Simulation summary

| formula | symmetry | system | method | result |
|---|---|---|---|---|
| tetragonal LiZrSiAs | P4/nmm, No. 129 | - | PBEsol with the coupling to phonons | Sommerfeld coefficient γ 1.92 mJ/(mol K²) |
| rhombohedral Li₅Ru₂Al₄ | R3̄m, No. 166 | - | PBE | formation energy -0.33 eV/atom |
| orthorhombic PtSiS | Pbca, No. 61 | - | r2SCAN | magnetic moment 0.00 μB/atom |
| monoclinic Lu₂OSI₂ | P2₁/m, No. 11 | - | HSE06 | calculated band gap 3.70 eV |
| orthorhombic AuZrTe₅ | Cmcm, No. 63 | - | r²SCAN+rVV10 | calculated band gap 0.00 eV |
| orthorhombic InSn₈ | Imma, No. 74 | - | r²SCAN+rVV10 | density 5.22 g/cm³; energy above competing phases 83 meV/atom; cohesive energy 3.29 eV/atom |
| cubic LiPtCd₂ | Fm3̄m, No. 225 | - | r²SCAN, from the optical spectrum | plasma energy of the free electrons 7.73 eV |
| rhombohedral ScAl₃C₃ | R3m, No. 160 | - | r2SCAN | density 3.30 g/cm³; energy above competing phases 26 meV/atom |
| trigonal Tc₅Pt₄B₃ | P3m1, No. 156 | - | r2SCAN | magnetic moment 0.00 μB/atom |
| rhombohedral ScBiSb₂ | R3̄m, No. 166 | - | r²SCAN+rVV10 | density 7.23 g/cm³; energy above competing phases 145 meV/atom; cohesive energy 3.52 eV/atom; states at Fermi level 0.02 per eV per atom |
| trigonal Zr₄BSe₃ | P3̄m1, No. 164 | - | r2SCAN | formation energy -1.27 eV/atom |
| hexagonal LiAl₃ | P6₃/mmc, No. 194 | - | linear response in r²SCAN | electron-phonon coupling λ in r2SCAN 0.47 |
| La4O2N2Se | R3m | temperature: 300 | r2SCAN | share of the heat-carrying phonons' scattering that is by four-phonon collisions at 300 K by the Boltzmann equation in r2SCAN 13 %; free path beyond which half of the heat is carried at 300 K by the Boltzmann equation in r2SCAN 19.1 nm |
| monoclinic Li₄SrGe₂O₇ | Cc, No. 9 | - | r2SCAN | volume 11.5 Å³/atom |
| NbGeSb | P4/nmm | - | PBEsol | resistivity at 300 K 35.2 μΩ cm |
| tetragonal Rb₃TaO₄ | I4̄2m, No. 121 | - | r2SCAN | electronic permittivity 2.55; lowest optical vibration at Γ -37 cm⁻¹; highest vibration at Γ, with the longitudinal shift 828 cm⁻¹ |
| tetragonal Li₂PdH₄ | P4₂/mnm, No. 136 | - | r2SCAN | calculated band gap 2.77 eV |
| Ba2CdPtO4 | P4/mmm | - | r2SCAN | formation energy -1.84 eV/atom |
| ScTiRh5P2 | P4/mmm | wavelength: 405, thickness: 10 | r2SCAN | least plasma energy over polarisations 2.87 eV; reflectance at 405 nm 59 %; plasmonic quality −ε1/ε2 at 405 nm 0.25; lightness L* 82; redness a* 1; yellowness b* 0.00 |
| CaSnO3 | Imma | - | r2SCAN | formation energy -2.47 eV/atom |
| monoclinic NbO₂Cl | P2₁/m, No. 11 | - | a calculation of effective masses (r²SCAN on HSE06+D3's structure, without spin-orbit coupling) | hole mass in the lightest direction 2.91 mₑ; hole mass in the heaviest direction 11.13 mₑ; holes' distance to the next band at their edge 0.00 eV; electrons' least distance to the next band, among the states near their edge 0.17 eV; holes' least distance to the next band, among the states near their edge 0.00 eV |
| hexagonal LiCdBO₃ | - | - | a calculation of effective masses (r²SCAN on HSE06's structure, without spin-orbit coupling) | hole mass in the lightest direction 2.01 mₑ; hole mass in the heaviest direction 2.62 mₑ; holes' distance to the next band at their edge 0.60 eV; electrons' least distance to the next band, among the states near their edge 2.15 eV; holes' least distance to the next band, among the states near their edge 0.41 eV; distance from the electrons' edge to the other spin's 0.00 eV |
| cubic Mo₃Tc | Fm3̄m, No. 225 | - | linear response in PBEsol | electron-phonon coupling λ 1.35 |
| HfW2N | P4/nmm | - | LDA | depth of absorption at 30.4 nm by TDDFT 7.5 nm; depth of absorption at 58.4 nm by TDDFT 6.1 nm; reflectance at 30.4 nm by TDDFT 2.57 %; reflectance at 58.4 nm by TDDFT 30.5 % |
| orthorhombic YNiSi₃ | Cmmm, No. 65 | - | r2SCAN | magnetic moment 0.00 μB/atom |
| monoclinic Mo₃Se₂S₄ | C2/c, No. 15 | - | HSE06 | calculated band gap 1.58 eV |
| Zr3Pb | Pm-3m | - | r2SCAN | spin polarisation of the current, negative for the minority spin 0.0 %; lowest plasma frequency of any direction 4.00 eV; highest plasma frequency of any direction 4.00 eV; resistivity times mean free path 12.1 10⁻¹⁶ Ω m²; resistivity times mean free path, along the best axis 12.1 10⁻¹⁶ Ω m²; resistivity times mean free path, along the worst axis 12.1 10⁻¹⁶ Ω m² |
| AgAl2SbTe2 | I-4m2 | - | HSE06 | calculated band gap 1.39 eV |
| tetragonal Y₂BiI | P4/mmm, No. 123 | - | r2SCAN | density 6.97 g/cm³; energy above competing phases 250 meV/atom; cohesive energy 3.83 eV/atom; states at Fermi level 0.58 per eV per atom |
| alpha-Na₃AlH₆ | - | - | HSE06 | calculated least direct gap 4.06 eV |
| orthorhombic NiSiAs | Pbca, No. 61 | - | r2SCAN | formation energy -0.23 eV/atom |
| monoclinic KPb₃SbTe₅ | C2/m, No. 12 | - | r²SCAN+rVV10 | magnetic moment 0.00 μB/atom |